First-principles data

the (11-20) F6 Ga1 Li1 Tl2 surface (P-3m1) (11.7 Å thick) was studied in r2SCAN+SOC (remark: doubtful: it includes the strain energy of another functional's geometry), where its surface energy equals 0.12 J m-2.

The (100) surface of Hf2TiIrO8 (Cmm2) (10.0 Å film) was studied in SevenNet-0 (machine-learned potential), where its surface energy equals 0.77 J m-2.